First-principles data

K2H2S (I4/mmm)
functional: r2SCAN
formation energy: -0.76 eV per atom

hexagonal Hf6Si2B (P-62m, No. 189)
functional: r2SCAN
states at the Fermi level: 0.44 per eV per atom

monoclinic Mg5Cu2Ga5 (C2/m, No. 12)
functional: r2SCAN
absorption of a small sphere in water (400 to 700 nm): 9.5 μm²/μm³
absorption of a small sphere in water (700 to 1350 nm): 3.1 μm²/μm³

monoclinic Fe2Pt8Au (C2/m, No. 12)
functional: r2SCAN
states at the Fermi level per eV per atom of its element (Fe 3d): 0.59
states at the Fermi level per eV per atom of its element (Pt 5d): 0.63
states at the Fermi level per eV per atom of its element (Au 5d): 0.23